At the r²SCAN level, Ca2 O6 Pt1 Rh1 in P2$_{1}$/c, monoclinic shows a density of 6.90 g/cm³, an energy above competing phases of 41 meV/atom, a cohesive energy of 5.05 eV/atom and a states at Fermi level of 0.17 per eV per atom.
According to PBE, Cu1 La1 Si1 in P6$_{3}$/mmc, hexagonal has a density of 5.91 g/cm³, an energy above competing phases of -68 meV/atom, a cohesive energy of 4.72 eV/atom and a states at Fermi level of 0.36 per eV per atom.
At the r²SCAN level, Fe11 Li2 N4 Pd3 in Pmmm, orthorhombic shows a density of 7.40 g/cm³, a cohesive energy of 4.50 eV/atom and a states at Fermi level of 0.333 per eV per atom.
At the r2SCAN+rVV10 level, CsGa4As3Se2 in P-4m2 shows a density of 5.23 g/cm³ and a cohesive energy of 3.45 eV/atom.